DFT results

1. ordered In0.5Ga0.5As0.5Sb0.5 [R3m], -1.5% isotropic strain within the (0001) plane: PET-MAD-S 1.6 (machine-learned potential) energy relative to the unstrained cell 4.038 meV/atom, mean in-plane stress, positive in tension -1.511 GPa
2. Li3TlTe3 [Pm-3m], +1% biaxial strain in the (111) plane: MACE-MPA-0 (machine-learned potential) energy relative to the unstrained cell 0.672 meV/atom, mean in-plane stress, positive in tension 0.336 GPa
3. LaPd2Sb2 [P4/nmm], -1% isotropic strain within the (100) plane: MACE-MPA-0 (machine-learned potential) energy relative to the unstrained cell 1.577 meV/atom, mean in-plane stress, positive in tension -1.104 GPa
4. GeBi2Te4 [R3m], -1.5% isotropic strain within the (0001) plane: r2SCAN+rVV10 energy relative to the unstrained cell 3.429 meV/atom, mean in-plane stress, positive in tension -1.137 GPa
5. In4N3Cl3 [Cm], -1% isotropic strain within the (001) plane: GGA-PBEsol energy relative to the unstrained cell 1.107 meV/atom, mean in-plane stress, positive in tension -0.794 GPa
6. Sr2CuO3 [Immm], +1.5% biaxial strain in the (001) plane: PET-OMat-S (machine-learned potential) energy relative to the unstrained cell 3.270 meV/atom, mean in-plane stress, positive in tension 2.274 GPa
7. TiSi3O8 [Cmmm], -1.6% isotropic strain within the (100) plane: rigid-ion Morse (force field) energy relative to the unstrained cell 8.222 meV/atom, mean in-plane stress, positive in tension -9.513 GPa
8. InB2N3 [Cmc21], +1.5% (100) biaxial strain, out-of-plane dimension fixed: GGA-PBEsol energy relative to the unstrained cell 8.433 meV/atom, mean in-plane stress, positive in tension 10.53 GPa